GFN1-xTB (tight binding) gives a neutral O interstitial in Nb2W2S7Te (P3m1) (36-atom cell) a density of states within about 0.4 eV of the Fermi level of 0.582 states/eV per atom.
r²SCAN predicts that Ag₂CaGeF₈(010) surface (Cmmm) (7.6 Å film) has an electron affinity of 3.99 eV.
r²SCAN predicts that In₆AsP₅ (P31m) has a hole mass (harmonic mean over directions) of 0.180 m_e, a shear modulus (Hill average) of 33.25 GPa, a Young's modulus (Hill average) of 85.48 GPa, an energy of mixing from InP and InAs in the P63mc structure of 1.784 meV/atom, a Poisson's ratio (Hill average) of 0.285 and a Vickers hardness (empirical estimate) of 5.021 GPa.
LDA predicts that Ir₂NbTiY(100) surface (I4̄m2) (4.3 Å film) (remark: doubtful: it includes the strain energy of another functional's geometry) has a surface energy of 2.02 J/m².
r²SCAN predicts that neutral V_Mn (next to 4 Nb and 4 Ta) in Mn₃Nb₂Ta (P4/mmm) (24-atom cell) has a mean outward shift of the defect site's first shell of neighbours of -0.035 Å and a largest shift of a host atom of 0.037 Å.
rev-vdW-DF2 gives a two-dimensional crystal of SnZrS₄ (Pmn2₁) (2 layers) (remark: doubtful: the gap is so narrow that the bands may be inverted) a hole mass (harmonic mean over directions) of 0.339 m_e.
r²SCAN gives InAuCu (Imma) a lattice constant c of 6.036 Å, a density of 10.88 g/cm³, a mean distance to the nearest neighbour of 2.665 Å and a mean distance from Cu to its 10 nearest neighbours of 2.695 Å.
PET-MAD-S 1.6 (machine-learned potential) predicts that neutral Alᵢ in Al₃ZnBa (I4mm) (45-atom cell, from the pure elements) has a defect formation energy of 1.40 eV.